First-principles data

Crystal, Space group, Case, Functional, Remark, Result, experiment
PbSi₃C₂Ge₂, Cm, +1% isotropic strain within the (001) plane, RPBE, -, "near-Fermi-level density of states (DOS, window half-width ≈ 0.2 eV) 0.261 states/eV per atom", -
YTiO₃, R3̄c, using the YAlO₃ cell parameters, PBE, -, "near-Fermi-level density of states (DOS, window half-width ≈ 0.2 eV) 0.434 states/eV per atom; largest local magnetic moment (spin contribution) 0.466 μB", "unstrained YTiO3 (Pnma): ordered moment = 0.77 μB (powder, for Ti, low temperature, neutron diffraction)"
Heusler Co₂MnSi, Fm3̄m, -, LAK, -, "near-Fermi-level density of states (DOS, window half-width ≈ 0.2 eV) 0.295 states/eV per atom; average v_F 5.703 10⁵ m/s; spin polarisation of the electronic states near the Fermi level 75.57 %; largest local magnetic moment (spin contribution) 3.260 μB", "ordered moment = 3.6 μB (L21, for Mn)"
Mn3Sn, P63/mmc, +1.6% biaxial strain in the (0001) plane, PBE, doubtful, "near-Fermi-level density of states (DOS, window half-width ≈ 0.2 eV) 0.909 states/eV per atom; spin polarisation of the electronic states near the Fermi level 1.71 %", -
ordered NiAs₀.₅Sb₀.₅, P6̄m2, at p = 2 GPa, optB88-vdW, -, "near-Fermi-level density of states (DOS, window half-width ≈ 0.2 eV) 0.581 states/eV per atom; average v_F 5.549 10⁵ m/s", -
PbP, Fm-3m, at 4 GPa, PBEsol, -, "near-Fermi-level density of states (DOS, window half-width ≈ 0.2 eV) 0.332 states/eV per atom; average v_F 13.93 10⁵ m/s", -
InBP₂, R3m, -, WC, -, "near-Fermi-level density of states (DOS, window half-width ≈ 0.2 eV) 0.071 states/eV per atom", -
ReCl₆, R3̄, -, LDA, -, "near-Fermi-level density of states (DOS, window half-width ≈ 0.2 eV) 0.742 states/eV per atom; largest local magnetic moment (spin contribution) 0.000 μB", -
IrWO₅, Amm2, "under biaxial strain of +1.6% in the (001) plane, other dimensions fixed", r2SCAN, -, "near-Fermi-level density of states (DOS, window half-width ≈ 0.2 eV) 0.262 states/eV per atom; E_strain 12.38 meV per atom; average in-plane normal stress (+ tensile, − compressive) 9.410 GPa", -
Au, C2/m, -, AM05, -, "near-Fermi-level density of states (DOS, window half-width ≈ 0.2 eV) 0.288 states/eV per atom; average v_F 13.64 10⁵ m/s", -
L12 TiZn3, Pm-3m, -, optB88-vdW, -, "near-Fermi-level density of states (DOS, window half-width ≈ 0.2 eV) 0.824 states/eV per atom; average v_F 3.473 10⁵ m/s; Voigt–Reuss–Hill shear modulus 42.47 GPa; E_VRH 111.3 GPa; elastic modulus C11 125.3 GPa; elastic modulus C12 83.82 GPa", -
CaZrFe4, F-43m, -, rev-vdW-DF2, -, "near-Fermi-level density of states (DOS, window half-width ≈ 0.2 eV) 0.762 states/eV per atom; spin polarisation of the electronic states near the Fermi level 10.86 %; largest local magnetic moment (spin contribution) 1.579 μB", -